According to MS1, the Pt_Ni defect (4-fold site) in AuNi5Te8 [I-4m2] (substitution level 1/10) has a density of states within about 0.4 eV of the Fermi level of 0.550 states/eV per atom.
According to r2SCAN, a neutral Ba vacancy (site 1 of 3) in Ba4SeTe3 [Pmmm] (32-atom cell) has a mean outward shift of the defect site's first shell of neighbours of 0.051 Å and a largest shift of a host atom of 0.083 Å.
According to r2SCAN, the neutral V_Ca defect in Ca2Ag [I4/mcm] (calculated in a cell of 24 atoms) has a density of states within about 0.4 eV of the Fermi level of 0.717 states/eV per atom.
At the r2SCAN level, Se substituting for S (3-fold site) in a sheet of Sc2S3 (1 in 21) shows a calculated widest gap near the Fermi level of 2.342 eV and a calculated gap between filled and empty levels of 2.342 eV.